HSE06+D3(BJ) predicts that monoclinic Ga<sub>2</sub>STe<sub>2</sub> (C2/m) has a calculated band gap of 1.59 eV.